First-principles data

crystal & space group & case & theory & remark & result \\
\hline
O on Te's site beside a vacancy of Te in the same plane in free-standing monolayer 2H-MoTe2 & - & - & dielectric-dependent range-separated hybrid r2SCAN & such values missed their lab check & transition level above valence band (0/-1) 1.24 eV; transition level below conduction band (0/-1) 0.67 eV; transition level relative to the vacuum level (0/-1) -4.16 eV \\
methylated amorphous SiO2 (a model of SiOCH), with 2.8 Si-CH3 and 1.4 OH per nm² & - & full inhibitor layer of butanoic acid (bound by nPrCOOH + OH* → C4H7O2* + H2O), 1.45 nm² cell, 0.7 molecules per nm² & r2SCAN+rVV10 & another form might fill its gaps; one patch of a glass that a learned potential made; the slab may have a lower form & highest occupied level of the slab (relative to vacuum) -6.84 eV; lowest unoccupied level of the slab (relative to vacuum) -1.07 eV \\
gas-phase reaction [GaMeCl2]2 → 2 GaMeCl2 & - & - & a collision-limit estimate on r2SCAN-D4//PBE0-D3(BJ) & not checked against measurements & log10 of an upper bound on the high-pressure rate constant in s⁻¹ (200 °C) 7.7; log10 of an upper bound on the high-pressure rate constant in s⁻¹ (300 °C) 9.7; log10 of an upper bound on the high-pressure rate constant in s⁻¹ (400 °C) 11.1 \\
pair of neutral Cl and Mo atoms in vacuum & - & lowest electronic state found, classical scattering by the repulsive part of the potential, Cl striking Mo at rest, by laboratory energy & scalar-relativistic r2SCAN & not checked against measurements & nuclear stopping cross section (at 137 eV) 212 eV Å²; nuclear stopping cross section (at 411 eV) 389 eV Å²; nuclear stopping cross section (at 1369 eV) 659 eV Å²; nuclear stopping cross section (at 4108 eV) 950 eV Å² \\
wurtzite AlN & - & C interstitial (C_{i}), charge +3, spin 1/2, about C3v symmetry, nucleus: Al with 4 N at 1.87 to 1.92 Å, 3.94 Å from the atom with the most spin, mean of 3 alike & r2SCAN on HSE06 geometries & this charge is never the stable one; a lower, rearranged state exists; the isotropic part lacks core polarization & isotropic ²⁷Al hyperfine coupling a 3.78 MHz; axial ²⁷Al hyperfine coupling b (A∥ = a + 2b) 0.28 MHz \\
Cu (111), bare & - & reaction [C5H4N]* + HfCp(NMe2)3 → NMe2* + [C5H4N]Hf(C5H5)(NMe2)2* (HfCp(NMe2)3 = (cyclopentadienyl)tris(dimethylamido)hafnium) at a full inhibitor layer of pyridine (bound by pyridine → C5H4N* + ½ H2; 4.7 per nm²), less one molecule per cell,, 1.48 nm² cell & r2SCAN+rVV10 & not checked against measurements; a surface atom is drawn up, over an unknown barrier; from a constrained structure, not a true saddle & transition-state energy (relative to the separated reactants) 2.60 eV; activation barrier (from the adsorbed state) 3.53 eV \\
Mo(C6H6)(CO)2 on O/Mo(110) at an O precoverage of 11.4 atoms/nm² & - & 1.75 nm² cell & rev-vdW-DF2 & the layer rearranges into a higher form than its reference, and a lower one may exist; the layer has a lower arrangement that the search missed & shortest bond from adsorbate Mo to surface Mo 2.60 Å; shortest bond from adsorbate C to surface Mo 2.03 Å; shortest bond from adsorbate O to surface Mo 2.16 Å; longest Mo-C bond length within the adsorbate 2.42 Å; longest C-C bond length within the adsorbate 1.42 Å; longest C-O bond length within the adsorbate 1.34 Å \\
ZrN & #225 & slip by 1/2[110] on the (001) plane & LDA on r2SCAN geometries & not checked against measurements & unstable stacking fault energy (relaxed only along the normal) 2775 mJ/m² \\
gas-phase dissociative electron attachment e⁻ + Mo(NtBu)Br2 → Mo(NtBu)Br⁻ + Br & - & - & r2SCAN-D4//ωB97X-D3(BJ) & not checked against measurements & thermochemical threshold energy at 0 K 2.77 eV \\
the gas-phase dissociation GeH2FCl⁻ → GeH2F + Cl⁻ & - & - & ωB97M-V//ωB97X-D3(BJ) & not checked against measurements & dissociation energy at 0 K 1.24 eV \\
aqueous Si-O scission with H2O2 as the etching species (no O-O cleavage, Si(OSiH3)F2-OSiH3 cluster for SiO2) & - & 3 further explicit waters, etchant at 1 mol/L, associative path & B3LYP-D4/C-PCM & this method missed its lab check & Gibbs energy rise at 25 °C (between the two points that set ωB97M-V's barrier) 80.9 kJ/mol \\
AlMe2Cl adsorbed on hydroxylated monoclinic HfO2(001), with 7.6 bridging OH per nm² & - & coverage 0.95 per nm², intact & RPA@PBEsol//r2SCAN+rVV10 & not checked against measurements; counts from the monomer, though the vapour can be largely dimers & adsorption energy (negative if bound) -2.01 eV \\
wurtzite AlN with 25% La on the cation sublattice, the La atoms occupying only every other basal plane & - & stress-free, Al36La12N48 cell, single domain & LDA & not checked against measurements & elastic constant C11 229 GPa; elastic constant C12 115 GPa; elastic constant C13 96 GPa; elastic constant C33 271 GPa; elastic constant C44 30 GPa \\
4H-SiC & - & Cl-on-C substitution (Cl_{C}), on the hexagonal site of C, net spin 1 μB at charge +2 and 0 μB at charge +1 & HISS & the spin is unsure; such values missed their lab check & emission width at 0 K (electron capture at charge +2) 0.33 eV; emission width at 0 K (hole capture at charge +1) 0.51 eV \\
a-InGaZnO4 cooled at a rate of 270 × 10¹² K/s & - & O atom (of a hydroxyl; neighbours Ga at 1.92 Å (which has 5 O), Zn at 2.01 Å (4 O), In at 2.50 Å (5 O); H at 0.971 Å; 0.97 Å from the defect) at interstitial H (charge -1; as a hydroxyl; nearest metals Zn at 2.4 Å, Ga at 2.4 Å, Ga at 2.5 Å, In at 2.7 Å and Zn at 2.7 Å) & LAK on r2SCAN geometries & such values missed their lab check; a learned potential made the glass; the structure isn't a minimum in HSE06; it may ionize in a larger cell; metals trap two of the electrons, and in HSE06 such forms are almost never as stable as charge +1 & quadrupole coupling C_Q of ¹⁷O 6.70 MHz; field-gradient asymmetry η 0.85 \\
gas-phase dissociative electron attachment e⁻ + SiMe3(NCO) → SiMe2(NCO) + CH3⁻ & - & - & r2SCAN-D4//ωB97X-D3(BJ) & not checked against measurements & thermochemical threshold energy at 0 K 3.78 eV \\